DFT results

Within DFT (PBEsol), the (112) surface of TcZn8Si7Sb16 (I-4) is found to have a γ_surf of 0.59 J/m^2.
Within r2SCAN+rVV10, a (512̄) slab of ZnInGeAs₃ (Cm) is found to have a γ_surf of 0.76 J/m^2.
Within DFT-LDA, a (210) slab of CsCl-type ZrOs is found to have a γ_surf of 2.95 J/m^2.
Within r2SCAN meta-GGA, a (101̄2) slab of Ca₂Al₃Si (P6/mmm) is found to have a γ_surf of 1.03 J/m^2.
Within DFT (PBEsol), the (110) surface of Sn7WO16 (Immm) is found to have a γ_surf of 1.00 J/m^2.
Within r2SCAN meta-GGA, a (100) slab of L12 Mn₃Ge (Pm3̄m) is found to have a γ_surf of 1.53 J/m^2.
A (116) slab of Li₃CuAg₄ (I4/mmm) was studied in r2SCAN meta-GGA, where its γ_surf equals 0.85 J/m^2.
A (111̄) slab of Ca₂LuNbO₆ (P2₁/c) was studied in r2SCAN meta-GGA, where its γ_surf equals 1.29 J/m^2.
Within RPBE, the (100) surface of Ru4ZnP2 (Pnma) is found to have a γ_surf of 1.41 J/m^2.
Within r2SCAN meta-GGA, a (112̄6) slab of Ba₃Lu₄O₉ (R3) is found to have a γ_surf of 1.17 J/m^2.
Within r2SCAN meta-GGA, a (111) slab of BaYCl₅ (C2/c) (remark: perhaps lowered by a distortion) is found to have a γ_surf of 0.27 J/m^2.
Within r2SCAN meta-GGA, a (010) slab of NaMoN₂ (Pbca) is found to have a γ_surf of 0.81 J/m^2.
Within r2SCAN meta-GGA, a (001) slab of Sr₂PdO₃ (Immm) is found to have a γ_surf of 0.73 J/m^2.
The (100) surface of Ba3SiO (Pnma) was studied in r2SCAN meta-GGA, where its γ_surf equals 0.47 J/m^2.
Within r2SCAN meta-GGA, a (001) slab of Ra₄Zr₃O₁₀ (I4/mmm) is found to have a γ_surf of 0.44 J/m^2.
Within r2SCAN meta-GGA, a (241) slab of Sc₆Zr₂N (C2/c) is found to have a γ_surf of 1.33 J/m^2.